{"compound": "RbTaMoO6", "space_group": "Cc", "method": "r2SCAN, of the electrons alone, at long wavelengths", "optical index n": 2.079, "refractive index anisotropy (Δn)": 0.105}